SrLa$_{4}$Ti$_{4}$O$_{15}$ in P3c1 by DFT (r2SCAN) => G-modulus 77 GPa, Young's modulus 199 GPa
BaSbSe2I in Pnma by r2SCAN+rVV10 => G-modulus 14.5 GPa, Young's modulus 37.4 GPa
LuSCl in Pmmn by r2SCAN+rVV10 => G-modulus 21.5 GPa, Young's modulus 52.9 GPa
NaSr$_{2}$AuO$_{4}$ in P4/mmm by DFT (r2SCAN) => G-modulus 51 GPa, Young's modulus 130 GPa
LiLuCo2B8 in Amm2 by DFT (r2SCAN) => G-modulus 175.4 GPa
CuReN$_{2}$ in P6$_{3}$/mmc by DFT (r2SCAN) => G-modulus 116 GPa, Young's modulus 306 GPa
FrUTaO$_{6}$ in Pnma by DFT (r2SCAN) => G-modulus 51 GPa, Young's modulus 128 GPa
MgV3N4 in R-3m by DFT (r2SCAN) => G-modulus 137.8 GPa, Young's modulus 348 GPa
barium chloride hydroxide in P6$_{3}$mc by r2SCAN+rVV10 => G-modulus 11.9 GPa, Young's modulus 32 GPa
WNiSi in Cmcm by DFT (r2SCAN) => G-modulus 156 GPa, Young's modulus 398 GPa
potassium tetrahydridoborate in R3m, nonmagnetic calculation by DFT (r2SCAN) => G-modulus 3.5 GPa, Young's modulus 9.6 GPa
LaIrSi in P2$_{1}$3 by DFT (r2SCAN) => G-modulus 23 GPa, Young's modulus 66 GPa
Yb$_{2}$InSn$_{2}$ in Cmmm by DFT (r2SCAN) => G-modulus 30 GPa, Young's modulus 75 GPa
lead metaantimonate in P$\bar{3}$1m by DFT (r2SCAN) => G-modulus 48 GPa, Young's modulus 124 GPa
Sn9P8S in I4/mmm by DFT-PBEsol => G-modulus 41 GPa, Young's modulus 105 GPa
GdCo$_{3}$B$_{2}$ in P6/mmm by DFT (r2SCAN) => G-modulus 133.2 GPa, Young's modulus 328 GPa
SrAlSi3 in I4mm by DFT (r2SCAN) => G-modulus 26 GPa, Young's modulus 70 GPa
Ba$_{2}$CdPtO$_{4}$ in P4/mmm by DFT (r2SCAN) => G-modulus 51 GPa, Young's modulus 132 GPa
lutetium orthoaluminate in Pnma by DFT (r2SCAN) => G-modulus 128 GPa, Young's modulus 323 GPa
SrMg$_{2}$WN$_{4}$ in I$\bar{4}$2m by DFT (r2SCAN) => G-modulus 52 GPa, Young's modulus 134 GPa
I-copper tungsten sulfide in I$\bar{4}$2m by DFT (r2SCAN) => G-modulus 19.9 GPa, Young's modulus 52 GPa
Heusler YPd$_{2}$In by DFT (r2SCAN) => G-modulus 34 GPa, Young's modulus 93 GPa
NaMgCoH$_{6}$ in P3m1 by DFT (r2SCAN) => G-modulus 9.1 GPa, Young's modulus 23.6 GPa
zinc-blende beryllium polonide by DFT (r2SCAN) => G-modulus 35 GPa, Young's modulus 85 GPa